First-principles data

Calculations on N2H4* dissociation into NH2NH* + H* on the Mo(110) surface at an acac coverage of 2.3 nm⁻² (1.75 nm² cell, acac: acetylacetonate) with harmonic transition-state theory on optB88-vdW//rev-vdW-DF2 (remark: the same calculation in rev-vdW-DF2 missed its lab check on clean surfaces' barriers; the layer has a lower arrangement that the search missed) yield a 200 °C forward rate constant, log10(k/s⁻¹) of 4.2, a 300 °C forward rate constant, log10(k/s⁻¹) of 5.8, a 400 °C forward rate constant, log10(k/s⁻¹) of 6.9 and a log10 of the backward rate constant in site⁻¹ s⁻¹ at 300 °C and unit coverages of 0.0.
Calculations on the adsorption system SiOC(CF3)(CHC(CF3)(O)) on rhodium (100) with r2SCAN+rVV10//rev-vdW-DF2 (remark: the same calculation in rev-vdW-DF2 missed its lab check) yield a ΔEf (references: H2O(g), CH4(g), SiH4(g), HF(g), H2(g)) of 6.11 eV.
Calculations on the clean amorphous Al2O3 surface after O-to-S exchange at 0.9 sites per nm² (in-plane supercell area: 1.11 nm2) with r2SCAN+rVV10 (remark: one patch of a glass that a learned potential made) yield a shift of the vacuum level from the unmodified surface, relative to the potential deep in the slab of 0.22 eV.
With rev-vdW-DF2, we obtain for iridium (100) substrate carrying an adsorbed layer of atomic carbon (periodic surface cell of 1.19 square nanometres) (remark: the surface itself rearranges; lies above a mixture of thinner and denser layers in rev-vdW-DF2; may be far too high, as forms that rebuild the surface were set aside) a WF at 13.4 per nm² of 5.36 eV and an adsorbate Bader charge, averaged over the adlayer, at 13.4 adsorbates/nm² of -0.53 e.
With r2SCAN+rVV10, we obtain for a Si atom (bonded to 2 H and 2 N, and to N of the surface) of intact adsorbed SiH2(NHtBu)2 on beta-Si3N4 (0001) (clean surface) (coverage = 0.67/nm2) (remark: the surface is metastable, as it has a lower form; partly dissociated, with a bond stretched by over 18%; at best metastable, as a reacted form is lower) a Si–H bond length of 1.47 Å, a shortest Si–N bond length of 1.93 Å, a largest bonded Si–N distance of 2.17 Å, a Si(adsorbate)-N(surface) bond distance of 1.75 Å and a height above the topmost non-hydrogen atom of the adsorbate-free surface of 1.3 Å.
Calculations on Hf(MeCp)(CH3) adsorbed on Hf/N-terminated HfN(100) with optB88-vdW//rev-vdW-DF2 (remark: the same calculation in rev-vdW-DF2 missed its lab check) yield a ΔEf (vs. Hf(s), CH4(g), H2(g)) of 4.63 eV.
Calculations on the decomposition of CH3CH2I* to CH2CH2I* + H* on the (0001) surface of ruthenium precovered with ethylbenzene at 1.3 molecules per square nanometer (1.59 nm² cell, PhEt: ethylbenzene) with RPBE//rev-vdW-DF2 (remark: any barrier to entering the layer is left out; a reactant or product has no intact minimum; further bonds break past the saddle) yield an ETS − E(gas-phase reactant) of 0.07 eV.
Calculations on the reaction SiHCl3 → SiHCl2* + Cl* (dissociative adsorption) on clean TiN(100) (1.16 nm² simulation cell) with r2SCAN+rVV10 yield a net Bader charge of the reacting Ti atom at the saddle point of 1.86 e, a net Bader charge of the reacting N atom at the saddle point of -2.16 e, a net Bader charge of the reacting Si atom at the saddle point of 2.96 e and a net Bader charge of the reacting Cl atom at the saddle point of -0.74 e.
With rev-vdW-DF2, we obtain for an adlayer of vtms on Al/Cu-terminated θ-CuAl2(101) (1.41 nm² cell, vtms: vinyltrimethylsilane, SiC5H12) (remark: the surface itself rearranges; a forced packing, past saturation) a WF at 4.3 per nm² of 4.06 eV and an adsorbate Bader charge, averaged over the adlayer, at 4.3 adsorbates/nm² of -1.10 e.
Calculations on a free-standing 1.3 nm diameter [001] nanowire of HfSi2 (space group Cmcm) (30 atoms per repeat, as Hf10Si20, 300 K, current along the wire) with PBEsol on rescaled r2SCAN geometries (remark: not checked against measurements) yield a ballistic conductance at E − EF = -0.2 eV of 4.97 G₀, a ballistic conductance at E − EF = -0.1 eV of 4.73 G₀, a ballistic conductance at E − EF = +0.1 eV of 6.24 G₀ and a ballistic conductance at E − EF = +0.2 eV of 8.83 G₀.
Calculations on one impact of a neutral 25 eV Ar atom on single free layer of graphene (incident along the normal, aimed at a point 0.1 Å from the highest C atom, on a line that passes 0.10 Å from C at the top and 1.36 Å from C at the top, slab at 0 K, depths below the host's highest atom, negative above it) with r2SCAN molecular dynamics (remark: one trajectory, not a mean) yield an Ek(slab) after 71.9 fs of 12.81 eV, an Ek(slab) after 95.3 fs of 11.43 eV and an Ek(slab) after 136.8 fs of 12.31 eV.
Calculations on the gas-phase reaction Sn(CH3)3(OH) + H2O → Sn(CH3)2(OH)2 + CH4 with PW6B95-D3(BJ)//ωB97X-D3(BJ) (remark: the same calculation in ωB97M-V missed its lab check on activation energies) yield an activation enthalpy at 298 K relative to the separated reactants on the singlet surface of 124.0 kJ/mol.
Calculations on an In atom (bonded to 5 O at 1.99 to 2.39 Å; 4.2 Å from the defect's centre; 1.2 Å into the amorphous InGaZnO4 from the interface) at N on O's site with added H (charge +6; 0.2 Å into the amorphous InGaZnO4 from the interface) in a stack of a-SiO2 on a-InGaZnO4 (model 2) with HSE06 ΔSCF (remark: atoms' shifts narrowly missed their lab check; one small model of the interface; includes a wider rearrangement of the stack; an unsure alignment) yield a XPS binding-energy shift of In 3d from the same atom's defect-free value of 1.40 eV.
With r2SCAN+rVV10, we obtain for monoclinic (P21/c) Hf0.5Zr0.5O2 with Y on 3.12% of the cation sites and P on 3.12% of the cation sites (stress-free, one quasi-random Hf15Zr15YPO64 cell) an average dynamical charge of Y, Born (transverse) of 3.94 e, an average dynamical charge of Hf, Born (transverse) of 5.21 e, an average dynamical charge of Zr, Born (transverse) of 5.22 e, an average dynamical charge of P, Born (transverse) of 4.14 e and an average dynamical charge of O, Born (transverse) of -2.57 e.
Calculations on the step edge parallel to [1-210] (vicinal tilt toward (10-10)) between (10-11) terraces of cobalt (space group P63/mmc) (one-layer step derived from non-reconstructed vicinal (20-21), 8.0 Å terraces capped by a narrowly spaced plane pair, second most energetically favorable edge termination at the PBEsol level, its lowest-coordination site being Co with 6 nearest neighbors) with LDA on rescaled PBEsol geometries (remark: the same calculation in r2SCAN+rVV10 missed its lab check; depends on the convention for the terraces' area, here their perpendicular projection) yield a ledge formation energy per edge repeat unit of 547 meV and a step energy per unit length of 225.2 meV/Å.
With hybrid DFT (HSE06), we obtain for a Pt_In center in zincblende indium phosphide (space group F-43m) (charge +1, spin 1, about Cs symmetry, nucleus: P with 1 Pt at 2.36 Å and 3 In at 2.60 to 2.61 Å, 2.36 Å from the atom with the most spin) (remark: the ground state is unsure; the isotropic part lacks core polarization) a smallest-magnitude principal value of the ³¹P hyperfine tensor of 100 MHz, a median-magnitude eigenvalue of A(³¹P) of 119 MHz and a ³¹P principal hyperfine coupling constant (largest in magnitude) of 212 MHz.
With r2SCAN+rVV10, we obtain for the etch step *Zr + *OH + HBr(g) → *Zr-Br + H2O(g) (HBr turning OH into H2O; once the site has reacted with 1 HBr) on bare monoclinic ZrO2(001) slab (lateral cell size: 1.07 nm²) (remark: the path doesn't form the gaseous product; the surface is metastable, as it has a lower form) a ZPE correction to the activation energy from the adsorbed state of -0.05 eV and a change in zero-point energy from the separated reactants to the transition state of -0.01 eV.
With rev-vdW-DF2, we obtain for the band of the Mo-O stretch of O bonded to Mo (one mode per cell) at the reacting site after the step MoO2Cl* → MoO2* + Cl* (earlier: MoO2Cl2 dissociates at its bond to Cl) on clean germanium (100) surface with p(2×2) dimer buckling (slab model with a cell area of 1.3 nm²) (remark: the product may have lower forms) an average bond length for the stretching mode of 1.707 Å.
With LAK on r2SCAN geometries, we obtain for a Zn atom (bonded to 5 O; to 4 O without the defect; 2.44 Å from the defect) at interstitial H (charge +1; as a hydroxyl; nearest metals Ga at 2.4 Å, Zn at 2.4 Å, Ga at 3.0 Å, Zn at 3.1 Å and Zn at 3.5 Å) in amorphous Ga-Zn oxide (Ga:Zn = 1:1) (remark: such values missed their lab check; a learned potential made the glass) a ⁶⁷Zn quadrupole coupling constant (C_Q) of -11.2 MHz.
With ωB97X-D3(BJ), we obtain for the homogeneous gas reaction in which Rh(CH2CHCH2)(CO) oxidatively adds GeH4 to afford RhH(CH2CHCH2)(GeH3)(CO) (remark: the bond is only partly broken in the product) a distance in the product between the formerly bonded Ge and H atoms of 1.92 Å, a BO_Mayer(Ge–H) of the broken bond in the product of 0.33, a d(Rh–Ge) of the new bond in the product of 2.40 Å, a Mayer bond order of the product's new rhodium–germanium bond of 0.75, a d(Rh–H) of the new bond in the product of 1.60 Å and a Mayer bond order of the product's new rhodium–hydrogen bond of 0.64.
Calculations on the reactant complex of the gas-phase abstraction RhCl(CO)2 + GeH3 → Rh(CO)2 + GeH3Cl (doublet) with PBE0-D3(BJ)//ωB97X-D3(BJ) (remark: not checked against measurements) yield an enthalpy relative to the separated reactants at 298 K of -147.5 kJ/mol.
With hybrid DFT (HSE06), we obtain for a Si_Hf-Sc_Hf pair in HZO (space group Pc) (polar orthorhombic phase, Hf and Zr in alternate (001) planes, charge 0, spin 1/2, about C1 symmetry, nucleus: O with 1 Si at 1.88 Å, 1 Hf at 2.10 Å and 1 Zr at 2.24 Å, 2.21 Å from the atom with the most spin) (remark: a lower, rearranged state exists) a ¹⁷O HFC principal value Aii (lowest in magnitude) of -12.4 MHz, an intermediate-magnitude principal value of the ¹⁷O hyperfine tensor of -13.1 MHz, an oxygen-17 hyperfine interaction tensor eigenvalue farthest from zero of -137 MHz and a core-polarization contribution to the ¹⁷O isotropic hyperfine coupling constant of 35.3 MHz.
With HSE06 on r2SCAN geometries, we obtain for an In atom (bonded to 5 O and 1 H; to 6 O without the defect; 1.98 Å from the defect) at an O vacancy holding one H (charge +1; as H on metal; the missing O was bonded to 3 In and 1 Zn; nearest metals In at 2.0 Å, In at 2.1 Å, Zn at 2.5 Å, In at 2.6 Å and Zn at 3.2 Å) in amorphous oxide with a metal composition of In:Ga:Zn = 2:1:3 (remark: such values missed their lab check, which had only other elements; a learned potential made the glass) a ¹¹⁵In NQCC (C_Q) of 101 MHz.
Calculations on rock-salt CaO with 1 Sr for Ca in 16 formula units (stress-free, space group Im-3m) with r2SCAN+rVV10 (remark: not checked against measurements) yield an effective coordination number of Sr of 6, a max. Sr displacement from ideal site of 0.00 Å and a max. O displacement from ideal site of 0.07 Å.